Within DFT-PBEsol, a neutral vacant O site (site 1 of 4) in NaCu<sub>2</sub>H<sub>2</sub>Se<sub>2</sub>O<sub>10</sub> in C2/m, No. 12 (34-atom host supercell) (remark: doubtful: the moment doesn't fit the electron count, so bands are partly filled on this k-mesh) is found to have a net spin moment of the cell of 0.989 μB and a largest spin moment on one atom of 0.247 μB.